Simulation summary

Formula, System, Method, Remark, "Energy of the transition state less that on the clean surface, both relative to the gas [eV]"
reaction RhCp(CO)2* → Rh(CO)2* + (Cp)* on Rh(211) precovered with 11.2 H per nm², 1.78 nm² cell, RPBE//rev-vdW-DF2, "only an estimate, as no saddle converged; the clean surface's value is doubtful", 1.69
ethyl-to-ethylidene step CpRu(CO)2Et* → CpRu(CO)2(CHCH3)* + H* on Ru(10-15) with a precoverage of 8.9 NH per square nanometre, 1.69 nm² cell, RPBE//rev-vdW-DF2, it binds differently on the clean surface, 2.17
the reaction MoH2Cp2* → MoHCp2* + H* on Mo(110) precovered with 10.3 CO per nm², 1.75 nm² cell, r2SCAN+rVV10//rev-vdW-DF2, the same calculation in rev-vdW-DF2 missed its lab check on clean surfaces' barriers, 2.98
Ir(111) surface step HCOOH(a) → COOH(a) + H(a) (1.9 MeCp/nm² preadsorbed), 1.61 nm² cell, rev-vdW-DF2, this method missed its lab check on clean surfaces' barriers; the clean surface's cell may differ in width, -0.16